{"formula": "orthorhombic Y2IrNi3Ga4", "sg": "C222", "case": "Co(Ni) defect (4-fold site), 1 out of 9", "xc": "DFT-r2SCAN", "density of states within about 0.4 eV of the Fermi level [states/eV per atom]": 0.570}